Calculated properties

OFR2 run on HfZrTaS6 [P3m1], Bi substituting for Ta, 1 in 4 finished: average DOS within approximately ±0.4 eV of the Fermi level = 0.208 states/eV per atom
rMS-RPBEl run on ZnAl₃ [#123], (110) facet, 4.0 Å thick film (remark: doubtful: it includes the strain energy of another functional's geometry) finished: specific surface energy = 1.03 J/m²
optB88-vdW run on Mg₃Pt₁₂Ag [#123], neutral Pt vacancy (site 1 of 5), 32-atom host supercell finished: average DOS within approximately ±0.4 eV of the Fermi level = 0.777 states/eV per atom
v2-sregTM run on scheelite-type BaMoO₄, (001) facet, 9.5 Å thick film finished: ionization energy = 7.04 eV
LDA run on PbCdSn₂Se₄ [#2] finished: calculated maximum gap around the Fermi energy = 0.305 eV, calculated gap between the highest occupied and lowest unoccupied levels = 0.305 eV
HSEsol run on Pd2Ga2Al, (10-10) film, about 11 Å thick (on the ordered crystal's own axes), with Zn for the outermost Ga finished: average DOS within approximately ±0.2 eV of the Fermi level = 0.350 states/eV per atom
MACE-MPA-0 (machine-learned potential) run on Sr₃Au₂Al₇ [#12], Sn substitutional on Al (7-fold site), 1/21 substitution finished: substitution energy E_sub = -0.08 eV
GGA-PBEsol run on Mg₄Zr₅ [#139] (remark: without LO-TO splitting) finished: top zone-centre optical mode = 266 1/cm
GGA-PBEsol run on GdPd₂O₄ [#88], neutral Gd vacancy, 28-atom host supercell finished: average DOS within approximately ±0.4 eV of the Fermi level = 0.645 states/eV per atom, spin polarisation of the electronic states near the Fermi level = 14.43 %, maximum local spin moment = 6.851 Bohr magnetons
HSE06 run on Na₂LiCa₆N₃Te₃ [#12] finished: calculated band gap Eg = 1.16 eV
GGA-PBEsol run on Cu3PS4 [Pmn21], I substituting for S (site 2 of 3), 12.5% I finished: calculated gap between the highest occupied and lowest unoccupied levels = 0.000 eV
LDA run on Pt₅Cu₄ [#139], (100) facet, 16.1 Å thick film (remark: doubtful: it includes the strain energy of another functional's geometry) finished: specific surface energy = 2.31 J/m²
HISS run on CaCu₂Ga₃ [#191], neutral Ca vacancy, 36-atom host supercell finished: average DOS within approximately ±0.4 eV of the Fermi level = 0.240 states/eV per atom
r²SCAN+D3(BJ)-ATM run on CsNaCd2Sb2 [P-3m1], (11-20) surface, 12.1 Å film finished: electron affinity (EA) = 2.96 eV
vdW-DF2 run on Zr₄GaSb [#124], neutral H interstitial, 24-atom host supercell finished: average DOS within approximately ±0.4 eV of the Fermi level = 0.656 states/eV per atom
PBEsol+D3(BJ) run on CaZn₄Si₃ [#123] finished: average DOS within approximately ±0.4 eV of the Fermi level = 0.203 states/eV per atom
LAK run on TlHgInCl₆ [#149] (remark: doubtful: it includes the strain energy of another functional's geometry) finished: formation energy from the elements = -1.23 eV atom⁻¹
GGA-PBEsol run on AuCu₂Zn [#47] finished: formation energy from the elements = -0.09 eV atom⁻¹
SevenNet-l3i5 (machine-learned potential) run on WRhPt [#107], (100) facet, 4.1 Å thick film finished: specific surface energy = 2.66 J/m²
SCAN+rVV10 run on FePt2Ga [I4/mmm], (100) surface, 3.9 Å film finished: net magnetic moment μ = 0.92 Bohr magnetons per atom
LDA run on Mg2ZnO3, (001) film, about 13 Å thick ({100} on the underlying cubic axes), with Cd for the outermost Zn finished: calculated band gap Eg = 0.40 eV
GGA-PBEsol run on RuIn₂ [#123] finished: cell volume per atom = 20.7 Å³/atom
vdW-DF3-opt1 run on pseudobrookite-type Sc₂TiO₅, (001) facet, 15.0 Å thick film (remark: doubtful: it includes the strain energy of another functional's geometry) finished: specific surface energy = 1.26 J/m²
N12 run on CdHg2Te3 [Cc], (010) surface, 6.9 Å film (remark: doubtful: it includes the strain energy of another functional's geometry) finished: specific surface energy = 0.14 J/m²